1. 1T-NbTe$_{2}$: r2SCAN+D4 (remark: the magnetic order is undecided) magnetic moment 0.00 μB/atom
2. rhombohedral LaTaN$_{2}$ in R-3m, #166: r2SCAN formation energy -1.40 eV/atom
3. cubic Sc$_{4}$PtSb$_{4}$ in P-43m, #215: r2SCAN magnetic moment 0.00 μB/atom
4. orthorhombic BaAgCuTe$_{2}$ in Pnma, #62: HSE06+D3 volume 26.2 Å³/atom
5. Sc2Co3Al9 in C2/c, (100) surface, no spin: r2SCAN surface energy 1.96 J/m2
6. Y4BiSe4 in I4/m: r2SCAN density 5.76 g/cm³, energy above competing phases 70 meV/atom, cohesive energy 5.08 eV/atom, states at Fermi level 0.29 per eV per atom
7. tetragonal PtSn$_{2}$O$_{6}$ in P4$_{2}$/mnm, #136, (210) surface: r2SCAN+rVV10 (remark: may be polar) surface energy 1.98 J/m2
8. rhombohedral NaNi$_{2}$Al$_{2}$Ge$_{2}$SbO$_{12}$ in R3, #146: r2SCAN+U bulk modulus 212 GPa
9. monoclinic Na$_{5}$TlC$_{12}$(BH$_{4}$)$_{2}$ in P2$_{1}$/m, #11: r2SCAN+rVV10 bulk modulus 60 GPa
10. orthorhombic K$_{2}$Pd$_{3}$Se$_{4}$ in Fmmm, #69: r2SCAN shear modulus 8 GPa, Young's modulus 23 GPa
11. trigonal Ti$_{4}$C$_{3}$Sb$_{2}$ in P-3m1, #164: r2SCAN density 5.74 g/cm³, energy above competing phases -12 meV/atom, cohesive energy 5.99 eV/atom, states at Fermi level 0.18 per eV per atom
12. Ca4Ti3O10 in Pbca, (100) surface: r2SCAN surface energy 1.04 J/m2
13. Ni4Ta2O9 in P-3c1: r2SCAN+U magnetic moment 0.00 μB/atom
14. VO2Br in P21/m: the study of doping limits (r2SCAN+rVV10, against HSE06's band edges) p-type doping limit above the valence-band top 0.93 eV, n-type doping limit below the conduction-band bottom -0.21 eV, lower doping limit -0.21 eV
15. orthorhombic Rb$_{2}$CuCl$_{3}$ in Pnma, #62: HSE06 calculated least direct gap 3.83 eV, calculated band gap with spin-orbit coupling 3.79 eV
16. γ-TeO$_{2}$ in P2$_{1}$2$_{1}$2$_{1}$, #19: r2SCAN bulk modulus 28 GPa [experiment: TeO2 (paratellurite, P41212): bulk modulus = 43.7 GPa (298 K, adiabatic)]
17. tetragonal CaCu$_{2}$O$_{2}$ in I4$_{1}$/amd, #141: r2SCAN binding energy of a hydrogen-like donor 11.2 meV, orbital radius of a hydrogen-like donor 32.8 Å, static permittivity that screens a point charge 20.1
18. rock-salt GeTe: optB86b-vdW magnetic moment 0.00 μB/atom
19. rhombohedral GaCrO$_{3}$ in R32, #155, (0001) surface: r2SCAN+U surface energy 1.51 J/m2
20. tetragonal SrPtGe$_{2}$Si$_{2}$O$_{10}$ in P-42$_{1}$c, #114: PBE0 magnetic moment 0.00 μB/atom
21. rhombohedral Mn$_{2}$InTaO$_{6}$ in R3, #146: r2SCAN+U formation energy -2.43 eV/atom
22. orthorhombic Ni$_{2}$PtIrO$_{8}$ in Cmmm, #65, (010) surface: r2SCAN work function 6.97 eV
23. tetragonal Pb$_{15}$NiS$_{32}$ in I4, #79: HSEsol formation energy -0.34 eV/atom
24. trigonal Cu$_{2}$Se in P-3m1, #164, (0001) surface: r2SCAN surface energy 0.06 J/m2
25. YAl3Te6 in P-31c: r2SCAN+rVV10 density 3.74 g/cm³, energy above competing phases 27 meV/atom, cohesive energy 3.85 eV/atom
26. triclinic Pd$_{4}$Sb in P-1, #2, (201) surface: r2SCAN work function 4.78 eV
27. Ta3MoS8 in P63/mmc: r2SCAN+rVV10 formation energy -1.15 eV/atom
28. cubic diamond (C), (211) surface: r2SCAN surface energy 5.00 J/m2 [experiment: C (diamond, Fd-3m): surface energy = 5 J/m² (freshly cleaved, rounded value)]
29. orthorhombic Ra$_{2}$InSb$_{2}$F in P2$_{1}$2$_{1}$2$_{1}$, #19: HSE06 calculated least direct gap 1.57 eV, calculated band gap with spin-orbit coupling 1.25 eV
30. Ti2VN3 in C2/m: r2SCAN formation energy -1.73 eV/atom
31. In7Ga24SbO48 in P1: HSE06 calculated band gap with spin-orbit coupling 1.77 eV, density 6.09 g/cm³, energy above competing phases 32 meV/atom
32. Gd8CuGa7O24 in P21/c: r2SCAN (remark: the magnetic order is undecided) largest atomic moment 6.86 μB, magnetisation 0.68 T, lead of parallel spins over the best other order -4 meV per magnetic atom